According to transition-state theory on ωB97M-V//r²SCAN+rVV10, the reaction O-H* + Ge2H6 → O-GeH2(GeH3)* + H2 on methylated amorphous SiO2 (a model of SiOCH), with 2.8 Si-CH3 and 1.4 OH per nm² (1.45 nm² cell, gas at 10 Pa) (remark: not checked against measurements; one patch of a glass that a learned potential made; the slab may have a lower form) has a log10(k$_{des}$/s⁻¹) of the gaseous product at 250 °C of 13.0.